DFT results

Crystal  System  Method  Remark  Lowest harmonic frequency in the band [cm-1]  ν̃_harm of the band's highest-wavenumber component [cm-1]
α-cristobalite SiO2(101) with 4.9 single silanols per nm²  band of the bend of OH bonded to Si (mixed with the Si-O stretch of OH bonded to Si; motion of the slab's own bonds; the lower in wavenumber of 2 such; 2 modes per cell) at the reacting site after the step La-O-H* + HfCl4 → La-O-HfCl3* + HCl (earlier: LaCp3 binds at O-H and loses Cp as CpH, then H2O replaces the grafted group's Cp with OH, releasing CpH (twice)), 1.6 nm² cell  r2SCAN+rVV10  such values missed their lab check in r2SCAN+rVV10; the product may have lower forms; less sure, as it couples to atoms that were held  851  884
H-terminated Si(110) (apart from the reaction site)  band of the bend of SiH bonded to three Si (4 modes per cell) beside the reacting site before the step BH3(g) → BH2* + H* (at two bonded surface atoms (bare Si and bare Si)), 1.3 nm² cell  r2SCAN+rVV10  -  616  641
β-Si3N4(0001) covered with NH2 (6.0 nm⁻²) and NH (6.0 nm⁻²)  band of the skeletal bend at CH bonded to two C (mixed with the C-C stretch of CH bonded to two C; the highest in wavenumber of 3 such; 2 modes per cell) at the reacting site after the step N-H* + SiPh(OMe)3 → N-SiPh(OMe)2* + MeOH, 1.5 nm² cell  r2SCAN+rVV10  such values missed their lab check in r2SCAN+rVV10; the product may have lower forms  1017  1051